Formula  Symmetry  System  Theory  Remark  Result
4H-SiC  P63mc  interstitial Fe, 4H polytype, charge -1, spin 1/2, about C1 symmetry, nucleus: C with 4 Si at 1.80 to 2.03 Å and 1 Fe at 1.98 Å, 1.98 Å from the atom with the most spin  DD-PBE0 on HSE06 geometries  -  isotropic ¹³C hyperfine coupling a -3.60 MHz; axial ¹³C hyperfine coupling b (A∥ = a + 2b) 4.88 MHz; net spin on the atom (in its Voronoi cell) 0.056 electrons
bis(N,N'-diisopropylacetamidinato)nickel adsorbed on α-cristobalite SiO2(101) with 4.9 single silanols per nm²  -  coverage 0.61 per nm², intact  r²SCAN+rVV10  -  net Bader charge on the adsorbate 0.13 e; vacuum level shift on adsorption -0.88 eV; magnitude of the adsorbate's Hirshfeld spin moment 0.00 μB
gaseous GaMe2(NMe2)⁺  -  doublet, cation of: (dimethylamido)dimethylgallium  ωB97X-D3(BJ)  -  Hirshfeld charge on the Ga atom 0.65 e; Hirshfeld charge on each methyl ligand -0.04 e; Hirshfeld charge on the dimethylamido ligand 0.44 e; Hirshfeld spin population on the Ga atom 0.04; Hirshfeld spin population on each methyl ligand 0; Hirshfeld spin population on the dimethylamido ligand 0.96
elementary step Mo(NH2)Br* + H* → Mo(NH2)* + HBr* on β-Mo2N(001) with mixed Mo/N termination  -  -  r²SCAN+rVV10//rev-vdW-DF2  this method puts whole depositions too far uphill; the program warned about an electronic state  reaction energy (each species adsorbed separately) 2.76 eV
gas-phase ion-pair formation e⁻ + SnH2(tBu) → SnH2⁻ + tBu⁺ + e⁻  -  -  r²SCAN-D4//ωB97X-D3(BJ)  not checked against measurements  thermochemical threshold energy at 0 K 6.68 eV
Si-Si bond cleavage in SiH(OSiH3)(SiH3)-SiH3 (a cluster model of the native oxide on silicon) by OH⁻ in aqueous solution  -  3 further explicit waters, etchant at 1 mol/L, associative path  r²SCAN-D4/SMD//B3LYP-D4  this method missed its lab check; rough, as its top isn't a saddle  Gibbs energy barrier at 25 °C (largest rise from the reactants or any minimum reached first) 32.0 kJ/mol; log10 of the Eyring rate per bond in s⁻¹ (25 °C, 1 mol/L of etchant) 7.2
β-Si3N4(0001) with 6.0 NH2 and 6.0 NH per nm²  -  etch step (*N)2(*NH)Si(CF3) + HF(g) → (*N)2SiF(CF3) + *NH2 (HF breaking the Si-N back bond (to *NH)), 1.50 nm² cell  r²SCAN+rVV10  not checked against measurements  adsorption energy before reaction (negative if bound) -0.74 eV; reaction energy (from the separated reactants to the product) 1.20 eV
Co(CO)(NO)(N2)⁻ formation from gaseous Co(CO)2(NO)(N2) by electron-induced dipolar dissociation with loss of CO⁺  -  -  PBE0-D3(BJ)//ωB97X-D3(BJ)  not checked against measurements; the double hybrid and the other functionals disagree  thermochemical threshold energy at 0 K 13.85 eV
gas-phase ion-pair formation e⁻ + Mo(cod)(CO) → Mo(cod)⁻ + CO⁺ + e⁻  -  cod: 1,5-cyclooctadiene  ωB97M-V//ωB97X-D3(BJ)  not checked against measurements; a ground state's spin is unsure; spin-contaminated  thermochemical threshold energy at 0 K 15.11 eV
S impurity at the Σ9 (221)[1-10] symmetric tilt grain boundary in face-centered cubic Ir  -  substituting for Ir 0.9 Å from the boundary plane, one solute atom per 0.89 nm²  r2SCAN  this method missed its lab check; the solute relaxes over 1 Å off that site  segregation energy from a substitutional site in bulk Ir (negative if bound) -1.28 eV
freestanding corundum-type Al2O3 (α phase, R-3c) nanosheet with (01-12) faces and a thickness of 8 cation layers  -  indexed on a 4.8 × 4.8 × 13.0 Å cell, with 2 HF taken up on each face per 24 Å² cell  r²SCAN on r²SCAN+rVV10 geometries  not checked against measurements; sensitive to the arrangement of H  magnitude of the difference between its faces' vacuum levels 0.00 eV
short-circuited thin-film capacitor of (001)-oriented P4mm PbTiO3 contacted by the SrO planes of two SrRuO3(001) electrodes  -  17 cation planes thick, ending in TiO2, at -3% biaxial strain, cubic perovskite SrRuO3 strained to fit the film, abrupt single-domain model  RPBE on r²SCAN+rVV10 geometries  the same calculation in HSE06 missed its lab check; sensitive to spin; carriers spilled into the film in r2SCAN+rVV10, so barriers and fields reflect a pinned band edge, not the interface  electron barrier (interface that the polarization points away from) 1.91 eV; electron barrier (interface that the polarization points toward) -0.54 eV; hole barrier (interface that the polarization points away from) -0.15 eV; hole barrier (interface that the polarization points toward) 2.30 eV
magnesium-doped tetragonal Hf0.5Zr0.5O2 (space group P42/nmc) with Mg on 3.12% of its cation sites and compensating vacancies on 1.56% of its O sites  -  clamped to the polar phase's (111) plane at +2% biaxial strain, in its own lowest orientation, one quasi-random Zr16Hf15MgO63 cell  LDA  the same calculation in r2SCAN+rVV10 missed its lab check; the tetragonal cell is distorted, and is tetragonal only on average  energy relative to the polar Pca21 film 5.8 meV per formula unit
OH-terminated amorphous TiO2 (4.1 OH nm⁻²)  -  bis(ethylcyclopentadienyl)ruthenium adsorbed on a full inhibitor layer of butylphosphonic acid (bound by BuPO3H2 + OH* → PC4H10O3* + H2O; 3.4 per nm²), 1.46 nm² cell  transition-state theory on optB88-vdW//r²SCAN+rVV10  not checked against measurements; one patch of a glass that a learned potential made; with estimated vibrations  Arrhenius activation energy of molecular desorption (250 °C) 1.08 eV; log10 of the rate constant of molecular desorption in s⁻¹ (150 °C) 5.4; log10 of the rate constant of molecular desorption in s⁻¹ (250 °C) 7.9; log10 of the rate constant of molecular desorption in s⁻¹ (350 °C) 9.5
hydrogen interstitial defect in amorphous In-Ga-Zn oxide of metal composition In:Ga:Zn = 1:4:1  -  charge -1, as a hydroxyl whose O is bonded to Ga at 1.86 Å, Zn at 1.99 Å, with the next O 1.87 Å from H  r2SCAN  a learned potential made the glass; this method's wavenumbers just missed their lab check  harmonic O-H stretch wavenumber 3348 cm-1; O-H bond length 0.984 Å; Bader charge of H 0.63 e
an antiparallel bilayer of PtS2 in AbC AcB stacking  -  at +4% biaxial strain, sites lettered from the bottom, anions in capitals  HSE06 on r²SCAN+rVV10 geometries  not checked against measurements  calculated band gap 1.62 eV
ZrO2 in the polar orthorhombic Pca2_1 structure with La replacing 3.12% and Al replacing 3.12% of the cations, charge-balanced by vacancies on 1.56% of the O sites  -  stress-free, one quasi-random Zr30LaAlO63 cell  r²SCAN+rVV10  not checked against measurements  calculated band gap (counting any defect levels) 3.90 eV
hydrolytic cleavage of the Si–H bond in SiH(SiH3)2-H (a cluster representing silicon) in liquid water  -  no further explicit waters, etchant at 1 mol/L, direct path with no adduct  PBE0-D3(BJ)/SMD//B3LYP-D4  this method missed its lab check  Gibbs energy of the reactant complex relative to the separated reactants (25 °C) 9.2 kJ/mol; Gibbs energy of the transition state relative to the separated reactants (Si-O forms, Si-H breaks and H transfer, 25 °C) 172.9 kJ/mol; Gibbs energy of the product complex relative to the separated reactants (25 °C) -23.8 kJ/mol
bare Mo(110) surface  -  reaction GaCl3 → GaCl2* + Cl* at a full inhibitor layer of butanethiol (bound by BuSH → C4H9S* + ½ H2; 5.9 per nm²), less one molecule per cell,, 1.54 nm² cell, gas at 10 Pa  transition-state theory on optB88-vdW//r²SCAN+rVV10  not checked against measurements; from a constrained structure, not a true saddle; the inhibitors move aside, over an unknown barrier; the top may be a constrained point on the way into the layer; with estimated vibrations  log10 of the reaction probability per collision (250 °C) 0.0
gas-phase ion-pair formation e⁻ + PH2(OtBu) → PH2⁻ + OtBu⁺ (rearranged) + e⁻  -  -  PBE0-D3(BJ)//ωB97X-D3(BJ)  not checked against measurements  thermochemical threshold energy at 0 K 7.95 eV
reaction Al(CH3)2* + CuI* → Al(CH3)2I* + Cu* on Cu(111)  -  -  harmonic transition-state theory on optB88-vdW//rev-vdW-DF2  the same calculation in rev-vdW-DF2 missed its lab check on barriers; the saddle is only one stage's, and another may be higher; DFT didn't follow the whole path  log10 of the forward rate constant in s⁻¹ (200 °C, per site at unit coverages) 11.1; log10 of the forward rate constant in s⁻¹ (300 °C, per site at unit coverages) 11.1; log10 of the forward rate constant in s⁻¹ (400 °C, per site at unit coverages) 11.1; log10 of the backward rate constant in s⁻¹ (300 °C, per site at unit coverages) 11.4
amorphous HfO2 with 6.7 OH per nm²  -  reaction PH2(tBu) → C4H10P* + H* (by P-H scission, with the H going to the surface's O; PH2(tBu) = (tert-butyl)phosphine), 1.19 nm² cell, gas at 10 Pa  transition-state theory on HSE06-D3(BJ)//r²SCAN+rVV10  r2SCAN+rVV10 missed its lab check on sticking probabilities; a by-product's leaving isn't counted; one patch of a glass that a learned potential made; other bonds change too; the product can fall back, so it assumes a further step that takes 1 s  log10 of the net rate per site in s⁻¹, ignoring competing reactions (150 °C) -10.8; log10 of the net rate per site in s⁻¹, ignoring competing reactions (250 °C) -10.8; log10 of the net rate per site in s⁻¹, ignoring competing reactions (350 °C) -11.3; log10 of the net rate per site in s⁻¹, ignoring competing reactions (450 °C) -11.6
amorphous InGaZnO4 (cooled at 3 K/ps)  -  Ga atom (neighbours O at 1.81, 1.83, 1.86 and 1.89 Å; nearest metal Zn at 2.68 Å; 3.72 Å from the defect) at an O vacancy (charge +1; the missing O was bonded to 2 Ga and 1 Zn; nearest metals Ga at 1.8 Å, Zn at 2.0 Å, Ga at 2.6 Å, Ga at 3.0 Å and Zn at 3.5 Å)  HSE06 on r²SCAN geometries  not checked against measurements; a learned potential made the glass; this method's Ga and In couplings were 30 to 70% too small in two measured radicals; the isotropic part lacks core polarization; this form is never the stable one in HSE06  isotropic ⁶⁹Ga hyperfine coupling 57.0 MHz; principal ⁶⁹Ga hyperfine value (smallest in size) 55.1 MHz; principal ⁶⁹Ga hyperfine value (middle in size) 55.7 MHz; principal ⁶⁹Ga hyperfine value (largest in size) 60.3 MHz
Hf(NEt2)4 adsorbed on Si0.5Ge0.5(100)-(2×1), with one H on each dimer atom  -  coverage 0.41 per nm², intact  rev-vdW-DF2//r²SCAN+rVV10  not checked against measurements; one random arrangement of the alloy  adsorption energy (negative if bound) -0.73 eV